Compound	Space group	System	Functional	Remark	Result
Y-doped monoclinic ZrO2 (P21/c) with Y on 12.5% of cation sites and charge-compensating vacancies on 3.12% of O sites	-	fully relaxed, single Zr28Y4O62 SQS	PBEsol	-	average low-frequency dielectric constant at constant strain 20.2; mean high-frequency relative permittivity 5.10; lowest principal clamped static permittivity ε^S 17.4; intermediate principal component of the static permittivity tensor (clamped) 20.7; highest principal static relative permittivity at constant strain 22.5
reaction Ru(C2H5)Cp(CO)2* → Ru(C2H4)Cp(CO)2* + H* on Ru(0001) precovered with 3.8 NH per nm²	-	in-plane cell area 1.59 nm²	optB88-vdW//rev-vdW-DF2	the same calculation in rev-vdW-DF2 missed its lab check on clean surfaces' barriers	energy barrier for the surface reaction from the adsorbed initial state 1.03 eV; TS energy vs. gas-phase reactant -1.22 eV; ΔETS relative to the clean surface (gas-phase reference for both) 0.66 eV
amorphous HfO2 with 6.7 OH per nm²	-	reaction O-[C4H12NSi]* + Hf(NMe2)4 → O-Hf(NMe2)3* + [C4H12NSi]NMe2 (Hf(NMe2)4 = tetrakis(dimethylamido)hafnium) at a full inhibitor layer of bis(dimethylamino)dimethylsilane (bound by SiMe2(NMe2)2 + H* → SiC4H12N* + C2H7N; 1.7 per nm²), less one molecule per cell,, 1.19 nm² cell	rev-vdW-DF2//r2SCAN+rVV10	not checked against measurements; from a constrained structure, not a true saddle; one patch of a glass that a learned potential made	transition-state energy relative to the separated reactants -0.08 eV; barrier height measured from the adsorbed state 1.14 eV
nickel disilicide	Fm-3m, no. 225	isolated 0.76 nm thick (110) slab, 4 ML thick	PBEsol on rescaled r2SCAN geometries	not checked against measurements	energy ΔE above the bulk crystalline phase (T = 0 K) 0.285 eV per atom; surface excess energy based on nominal area at 0 K 1.33 J/m²
the gas-phase protolysis SiH(CH3)3 + HCl → SiHCl(CH3)2 + CH4	-	-	ωB97X-D3(BJ)	-	reaction entropy ΔSr (298 K, 1 bar) 3.8 J/(mol K); zero-point energy correction to the reaction enthalpy 8.0 kJ mol⁻¹
F⁻-induced rupture of the Si–Si bond in the model SiGeSn cluster Si(SiH3)(SnH3)(OH)-SiH3 in water	-	3 extra explicit H2O, [etchant] = 1 M, associative pathway	ωB97M-V/C-PCM//B3LYP-D4	this method missed its lab check	ΔGRC relative to isolated reactants (T = 25 °C) 23.2 kJ mol⁻¹; activation free energy from the separated reactants to the first transition state (Si–F bond formation) at 25 °C 30.3 kJ mol⁻¹; Gibbs free energy of the first intermediate (adduct) relative to the separated reactants at 25 °C 5.0 kJ mol⁻¹; Gibbs energy change from the separated reactants to transition state 2 (Si–Si bond scission) at 25 °C 62.6 kJ mol⁻¹; ΔG(separated reactants → Int2) at 25 °C, with the bond cleaved and a new substituent on the central atom 53.0 kJ mol⁻¹; Gibbs free energy of TS3 (H transfer) relative to the separated reactants at 25 °C 54.2 kJ mol⁻¹
isolated neutral Ga–Ba atom pair	-	different orbitals for different spins, lowest state found	scalar-relativistic r2SCAN	-	number of excess majority-spin electrons at a distance of 0.3 Å 1; number of excess majority-spin electrons at a distance of 0.35 Å 1; number of excess majority-spin electrons at a distance of 0.4 Å 1; number of excess majority-spin electrons at a distance of 0.45 Å 3; number of excess majority-spin electrons at a distance of 0.5 Å 3; number of excess majority-spin electrons at a distance of 0.6 Å 5
the gas-phase oxidative addition WCp2 + H2O → WHCp2(OH)	-	-	ωB97M-V//ωB97X-D3(BJ)	-	singlet-path transmission coefficient κ (Eckart tunneling, highest TS, 100 °C) 3.4; singlet-path transmission coefficient κ (Eckart tunneling, highest TS, 200 °C) 2.1; singlet-path transmission coefficient κ (Eckart tunneling, highest TS, 300 °C) 1.6; singlet-path transmission coefficient κ (Eckart tunneling, highest TS, 400 °C) 1.4